Calculated properties

Within r2SCAN, a La substitutional on Al neighboring a vacant O site in corundum (aluminum oxide) (spin magnetic moments of 1 and 0 μB in charge states +1 and 0, respectively) (remark: this method missed its lab check) is found to have a charge-state transition level (+/0) referenced to the VBM of 4.01 eV and a charge-state transition level (+/0) under the CBM of 3.14 eV.
Within TASK on r2SCAN geometries, BP (F-43m) with C on 1.56% of the B sites (6.7×10²⁰ cm⁻³) (periodic array of neutral dopants, at the undoped r2SCAN lattice, no spin-orbit coupling) (remark: not checked against measurements) is found to have a dopant-induced VB edge shift (host-core reference) of -0.040 eV, a retained spectral weight at the valence band maximum (VBM) of 99 %, a C character of the VBM of 0.5 %, a conduction-band shift ΔEc relative to the undoped crystal, aligned at the host cores of -0.114 eV, a retained spectral weight at the conduction band minimum (CBM) of 81 % and a C contribution to the conduction band minimum of 3.7 %.
Within transition-state theory on r2SCAN+rVV10, the reaction Ga-O + H2O → Ga-OH + H-O of one molecule with one Ga-O bond in non-crystalline InGaZnO4 (at a typical 1.87 Å Ga–O bond (attacked Ga with CN = 5 to O, leaving O bound to 1 Ga + 2 Zn + 1 In, angles 103°, 106° and 131° to the bond)) (remark: not checked against measurements; a learned potential made the glass; other bonds change too; may be several orders of magnitude too high; the search is unsure in glasses with a metal; rough, as the saddle's unstable mode wasn't resolved; the attacked bond doesn't fully break; no tunnelling or back reaction) is found to have a decadic logarithm of the rate in s⁻¹, normalised per bond, with the dissolved molecules in equilibrium with 1 bar of gas at 25 °C of -11.8.
Within RPBE//rev-vdW-DF2, the reaction Pt(CH3)3(Cp)* → Pt(cyclo[CCHCHCHCH])(CH3)3* + H* on Si-terminated PtSi(011) (axes b < a < c) precovered with 3.8 N(CH3)2 per nm² (1.58 nm² cell) is found to have a transition-state energy referenced to the vapour-phase reactant of 2.51 eV.
A Zn atom (bonded to 3 O; to 4 O without the defect; 1.66 Å from the defect) at an O vacancy holding one H (charge -1; as H on metal; the missing O was bonded to 1 In, 1 Ga and 1 Zn; nearest metals Zn at 1.7 Å, Ga at 1.7 Å, In at 2.3 Å, In at 2.8 Å and Zn at 3.2 Å) in amorphous phase of In-Ga-Zn-O with 2:1:3 cation stoichiometry was studied in r2SCAN (remark: such values missed their lab check; a learned potential made the glass; it may ionize in a larger cell; metals trap two of the electrons, and in HSE06 such forms are almost never as stable as charge +1; the sign means little, as η is near 1), where its ⁶⁷Zn quadrupolar coupling constant C_Q equals 11.0 MHz and its electric field gradient asymmetry parameter equals 0.97.
An In atom (bonded to 5 O; 3.37 Å from the defect) at an O vacancy with one H 2.4 Å away (charge -1; as H on metal; the missing O was bonded to 1 In and 2 Zn; the metals nearest to the vacant site are Zn at 1.5 Å, Zn at 1.6 Å, In at 2.4 Å, Zn at 2.8 Å and Zn at 2.9 Å) in amorphous phase of In-Ga-Zn-O with 5:1:6 cation stoichiometry was studied in LAK on r2SCAN geometries (remark: such values missed their lab check, which had only other elements; a learned potential made the glass; it may ionize in a larger cell; metals trap two of the electrons, and in HSE06 such forms are almost never as stable as charge +1), where its ¹¹⁵In quadrupolar coupling constant C_Q equals 273 MHz.
Within r2SCAN+rVV10//rev-vdW-DF2, AlF3* → AlF2* + F* on C-precovered, Al-terminated Al3Ta(110) (8.6 C/nm²) (1.4 nm² surface supercell) (remark: the same calculation in rev-vdW-DF2 missed its lab check on clean surfaces' barriers; the layer has a lower arrangement that the search missed; the surface itself rearranges; counts from the reactant's rearranged layer; the top may be too high, as its layer is in a higher form than the reactant's; may include a further rebuilding of the surface; any barrier to entering the layer is left out) is found to have a transition-state energy referenced to the vapour-phase reactant of -2.94 eV.
Within r2SCAN ΔSCF on r2SCAN+rVV10 geometries, an O atom (in C9H24N3O3Zr; bonded to O and C; accepting 2 H bonds from O) of the adsorbed product of the step O-Zr(NEtMe)3* + O3 → O-Zr(NEtMe)2(NMeCHMe-OOOH)* (earlier: Zr(NEtMe)4 binds at O-H and loses NEtMe as HNEtMe) on α-cristobalite SiO2(101) with 4.9 single silanols per nm² (coverage 0.61 per nm²) (remark: its lab check passed, but had no case like this; the product may have lower forms) is found to have an initial-state component of the O 1s binding energy shift with respect to the substrate line of 1.66 eV.
A N substitutional on O neighboring an Y substitutional on Hf in ferroelectric orthorhombic hafnia (lowest formation energy configuration for each q) was studied in r2SCAN (remark: not checked against measurements), where its charge-state transition level (2+/+) referenced to the VBM equals 0.86 eV, its pressure coefficient of the (+2/+1) transition level relative to the valence band maximum equals -2 meV/GPa and its d(EC − ET)/dp, +2/+1 level equals 13 meV/GPa.
A N substitutional on O in zircon-type ZrSiO4 (spin magnetic moments of 1 and 2 μB in charge states +4 and +3, respectively) was studied in DD-r2SCAN (remark: it has rearranged away from the named sites; the same atoms are lower as another defect; one charge is never the lowest (negative U)), where its charge-state transition level (4+/3+) referenced to the VBM equals 3.50 eV and its charge-state transition level (4+/3+) under the CBM equals 4.18 eV.
An O atom (neighbours Ga at 1.83 Å (which has 4 O), Ga at 1.89 Å (4 O), Ga at 1.94 Å (5 O)) in amorphous Ga2O3 (a-Ga2O3) (no defects, quench #6) was studied in r2SCAN (remark: not checked against measurements; a learned potential made the glass), where its O 1s binding energy shift in the initial-state approximation, relative to the O mean in the pristine film equals 0.42 eV.
a vacuum-separated ZrO2 (011) slab containing 8 cation planes and constructed from the non-centrosymmetric orthorhombic structure (space group Pca2_1) (polar along c, added Cl⁻/H⁺ ion pairs at 1 per 38 Å² cell, anion on the positive face and cation on the negative) was studied in r2SCAN+rVV10 (remark: not checked against measurements; the bare film is only metastable), where its HCl uptake energy of the bare film, normalised to the number of charge pairs placed on its faces (negative if favourable) equals -3.255 eV.
a wurtzite-phase Zn0.67Mg0.33O (0001) layer between two grounded N-terminated ZrN (111) contacts (8 cation layers thick, ordered alloy with zigzag minority-cation chains, rocksalt ZrN strained to match the film, abrupt interfaces, single domain, layers numbered from the interface the polarization points away from) was studied in r2SCAN+rVV10 (remark: not checked against measurements; an electrode reconstructed), where its average Bader charge of the cations in cation plane 1 equals 1.39 e, its average Bader charge of the cations in cation plane 2 equals 1.40 e, its average Bader charge of the cations in cation plane 3 equals 1.41 e, its average Bader charge of the cations in cation plane 4 equals 1.41 e, its average Bader charge of the cations in cation plane 5 equals 1.41 e and its average Bader charge of the cations in cation plane 6 equals 1.41 e.
A Ga atom (neighbours O at 1.82, 1.85 and 1.85 Å; H at 1.67 Å; nearest metal Ga at 2.98 Å; 1.67 Å from the defect) at an O vacancy holding one H (charge +1; as H on metal; the missing O was bonded to 3 Ga; nearest metals Ga at 1.8 Å, Ga at 1.8 Å, Ga at 3.3 Å, Ga at 3.4 Å and Ga at 3.4 Å) in amorphous In-Ga-Zn oxide (In:Ga:Zn = 1:3:2) was studied in LAK on r2SCAN geometries (remark: such values missed their lab check; a learned potential made the glass), where its ⁷¹Ga quadrupole coupling constant (C_Q) equals -13.5 MHz and its electric field gradient asymmetry parameter equals 0.57.
The ligand transfer F* + SiCl(CH3)3 → Cl* + SiF(CH3)3, which hands Cl to a top Ga atom (originally bonded to 5 F) on GaF3(01-12), fivefold site (surface unit cell of 2.01 nm²) was studied in rev-vdW-DF2//r2SCAN+rVV10 (remark: r2SCAN+rVV10 missed its lab check on barriers; a lower path may exist; a more strongly bound state lies off this path; the ligand ends on another atom), where its overall barrier including desorption (largest rise from any state to a later one) equals 0.65 eV.
Within PBEsol, the band of the symmetric Ru-O stretch of O bonded to Hf and two Ru (one mode per cell) at the reacting site after the step HfCl4 → HfCl3* + Cl* on Ru(0001) with 0.25 ML of O in hcp hollows, (2×2) (1.0 nm² supercell) (remark: the product may have lower forms) is found to have a mean bond distance of the stretching bonds of 2.181 angstrom.